Computed values

Calculations on In4GaAlP6 [Cm] with DFT (PBEsol) (remark: doubtful: it includes the strain energy of another functional's geometry) yield a formation enthalpy of -0.29 eV/atom.

Calculations on Li3NbTe4 [P-43m] with PET-OMAD-S (machine-learned potential) yield an elastic stiffness c11 of 17.34 GPa, an elastic stiffness c12 of -0.98 GPa, an elastic stiffness c44 of -0.56 GPa and a highest phonon frequency at q = 0 for the cell used in the calculation of 367.5 cm^-1.

With DFT (PBE), we obtain for a TiTa2Nb2N5(100) slab [C2/m] (slab thickness = 6.9 Å) an E_vac − EF of 3.27 eV.

With PET-MAD-S 1.6+D3(BJ) (machine-learned potential), we obtain for Sn2S3Se [Pmc2_1] a formation enthalpy of -0.56 eV/atom.

With DFT (PBE), we obtain for the (010) surface of orthorhombic NiGe [Pnma] (3.5 Å film) a near-Fermi-level density of states (DOS, window half-width ≈ 0.4 eV) of 0.658 states/eV per atom.

Calculations on KCrSb2S7 [C2] with DFT (PBEsol) (remark: doubtful) yield a CBM effective mass of 0.30 mₑ.

Calculations on Mg2ZnSi3N6 [Cm] with PET-OMAD-S+D3(BJ) (machine-learned potential) yield a shear modulus (VRH average) of 83.14 GPa, a Young's modulus (Voigt–Reuss–Hill average) of 214.7 GPa, a highest phonon frequency at q = 0 for the cell used in the calculation of 1036 cm^-1 and a mixing enthalpy with respect to R3m ZnSiN2 and R3m MgSiN2 of -8.648 meV atom⁻¹.

With r2SCAN meta-GGA, we obtain for Fe2AlO4 spinel [Fd-3m] a calculated band gap Eg of 0.00 eV.

With r2SCAN+rVV10, we obtain for the (101) surface of Zr2Fe [I4/mcm] (10.4 Å film) an E_vac − EF of 3.88 eV.

With PBE+D3(BJ), we obtain for a carbon dioxide(0001) slab [P3_121] (slab thickness = 4.6 Å) an E_vac − E_CBM of 3.77 eV.

Calculations on Ni substituting for Cu in Zr5CuPb3 [P63/mcm] (1 in 4) with SevenNet-0 (machine-learned potential) yield a substitutional energy of -0.39 eV.

Calculations on molybdenum tetraboride [Immm] with DFT (PBEsol) yield an incompressibility of 292 GPa.